First-principles data

Task: estimate the harmonic transition-state theory on optB88-vdW//rev-vdW-DF2 result for Si2H6(ads) → 2 SiH3(ads) on Ru(10-15) with 8.9 preadsorbed O atoms per nm² (simulation cell of 1.35 nm² in the surface plane) (remark: the same calculation in rev-vdW-DF2 missed its lab check on clean surfaces' barriers; the layer rearranges into a higher form than its reference, and a lower one may exist; the search may have missed a lower arrangement of the layer).
Answer: log10 of the reverse reaction rate per site in s⁻¹ at unit coverages and 300 °C -10.7 and log10 of the probability of reaction per impinging gas molecule at 300 °C, provided the layer does not block it -0.1

Task: estimate the harmonic transition-state theory on optB88-vdW//rev-vdW-DF2 result for the reaction N2O* → NO* + N* on Ir(111) precovered with 3.1 acac per nm² (1.61 nm² cell, acac: acetylacetonate) (remark: the same calculation in rev-vdW-DF2 missed its lab check on clean surfaces' barriers; the layer rearranges into a lower form than its reference; the layer has a lower arrangement that the search missed; the barrier may be far too high, as the path may not begin at the reactant's lowest pose; the search may have missed a lower arrangement of the layer).
Answer: log10 of the reverse reaction rate per site in s⁻¹ at unit coverages and 300 °C 0.0